DFT results

r²SCAN+rVV10 run on Ca3Pt (space group Cmcm) finished: interband contribution to ε2 at 0.5 eV = 68, interband contribution to ε2 at 0.75 eV = 41, interband contribution to ε2 at 1 eV = 34, interband contribution to ε2 at 1.25 eV = 20, interband contribution to ε2 at 1.5 eV = 14, interband contribution to ε2 at 2 eV = 8.5
r2SCAN run on ordered FeGe₀.₅Si₀.₅ (space group P4/mmm, #123) finished: interband contribution to ε2 at 3 eV = 17, interband contribution to ε2 at 5 eV = 8.6
r2SCAN run on Ba2Zn2GeSi (space group P-6m2) finished: interband contribution to ε2 at 3 eV = 13, interband contribution to ε2 at 5 eV = 7.2
r2SCAN run on Ca₂Zn₅Si₃ (space group P4̄m2, #115) finished: interband contribution to ε2 at 3 eV = 15, interband contribution to ε2 at 5 eV = 6.7
r2SCAN run on Mg3Co4Si4 (space group I-43m) finished: interband contribution to ε2 at 3 eV = 15, interband contribution to ε2 at 5 eV = 11
r2SCAN run on Ca₂MgNi₄As₃ (space group P4̄m2, #115) finished: interband contribution to ε2 at 3 eV = 6.8, interband contribution to ε2 at 5 eV = 6.7
r2SCAN run on ScNi₄Al (space group F4̄3m, #216) finished: interband contribution to ε2 at 0.5 eV = 139, interband contribution to ε2 at 0.75 eV = 47, interband contribution to ε2 at 1 eV = 50, interband contribution to ε2 at 1.25 eV = 43, interband contribution to ε2 at 1.5 eV = 35, interband contribution to ε2 at 2 eV = 14
r2SCAN run on HfNb₃V₈ (space group P3m1, #156) finished: interband contribution to ε2 at 0.5 eV = 87, interband contribution to ε2 at 0.75 eV = 59, interband contribution to ε2 at 1 eV = 52, interband contribution to ε2 at 1.25 eV = 43, interband contribution to ε2 at 1.5 eV = 43, interband contribution to ε2 at 2 eV = 37
r2SCAN run on Mg₂Au₂Al₃ (space group C2/m, #12) finished: interband contribution to ε2 at 3 eV = 16, interband contribution to ε2 at 5 eV = 3.4
r2SCAN run on RuPdZnAl (space group F4̄3m, #216) finished: interband contribution to ε2 at 3 eV = 10, interband contribution to ε2 at 5 eV = 4.9
r2SCAN run on Ti₆Al₂C (space group Fm3̄m, #225) finished: interband contribution to ε2 at 3 eV = 13, interband contribution to ε2 at 5 eV = 5.3
r2SCAN run on Ti₂ZnIn (space group I4/mmm, #139) finished: interband contribution to ε2 at 3 eV = 15, interband contribution to ε2 at 5 eV = 12
r²SCAN+rVV10 run on Sr₂Y₂Bi₂P (space group I4/mmm, #139) finished: interband contribution to ε2 at 0.5 eV = 11, interband contribution to ε2 at 0.75 eV = 6.9, interband contribution to ε2 at 1 eV = 5.4, interband contribution to ε2 at 1.25 eV = 4.3, interband contribution to ε2 at 1.5 eV = 6.0, interband contribution to ε2 at 2 eV = 8.6
r2SCAN run on SrPtSn₂Ge (space group I4mm, #107) finished: interband contribution to ε2 at 0.5 eV = 48, interband contribution to ε2 at 0.75 eV = 50, interband contribution to ε2 at 1 eV = 38, interband contribution to ε2 at 1.25 eV = 25, interband contribution to ε2 at 1.5 eV = 18, interband contribution to ε2 at 2 eV = 23
r2SCAN run on BaRhN (space group P4₂/mmc, #131) finished: interband contribution to ε2 at 3 eV = 6.8, interband contribution to ε2 at 5 eV = 3.7
r2SCAN run on LaMg₂InSn (space group Cmcm, #63) finished: interband contribution to ε2 at 3 eV = 14, interband contribution to ε2 at 5 eV = 5.0
r2SCAN run on ScFe2B2C (space group I4/mmm) finished: interband contribution to ε2 at 0.5 eV = 39, interband contribution to ε2 at 0.75 eV = 38, interband contribution to ε2 at 1 eV = 35, interband contribution to ε2 at 1.25 eV = 31, interband contribution to ε2 at 1.5 eV = 30, interband contribution to ε2 at 2 eV = 22
r2SCAN run on SrRh2InGe (space group P4/nmm) finished: interband contribution to ε2 at 3 eV = 9.0, interband contribution to ε2 at 5 eV = 4.4
r2SCAN run on V₂Ru₅Rh (space group I4/mmm, #139) finished: interband contribution to ε2 at 0.5 eV = 117, interband contribution to ε2 at 0.75 eV = 70, interband contribution to ε2 at 1 eV = 67, interband contribution to ε2 at 1.25 eV = 64, interband contribution to ε2 at 1.5 eV = 48, interband contribution to ε2 at 2 eV = 45
r2SCAN run on LaMgAl (space group P6₃/mmc, #194) finished: interband contribution to ε2 at 3 eV = 9.7, interband contribution to ε2 at 5 eV = 8.2
r2SCAN run on ZrRuAu₂ (space group P4/mmm, #123) finished: interband contribution to ε2 at 0.5 eV = 16, interband contribution to ε2 at 0.75 eV = 26, interband contribution to ε2 at 1 eV = 26, interband contribution to ε2 at 1.25 eV = 28, interband contribution to ε2 at 1.5 eV = 34, interband contribution to ε2 at 2 eV = 50
r2SCAN run on Zr₂Zn₁₆In (space group R3m, #160) finished: interband contribution to ε2 at 3 eV = 34, interband contribution to ε2 at 5 eV = 6.2
r2SCAN run on LaCu₂SnSb (space group P4/nmm, #129) finished: interband contribution to ε2 at 0.5 eV = 38, interband contribution to ε2 at 0.75 eV = 26, interband contribution to ε2 at 1 eV = 25, interband contribution to ε2 at 1.25 eV = 26, interband contribution to ε2 at 1.5 eV = 22, interband contribution to ε2 at 2 eV = 22
r2SCAN run on UCoAs2 (space group P4/nmm) finished: interband contribution to ε2 at 3 eV = 16, interband contribution to ε2 at 5 eV = 9.5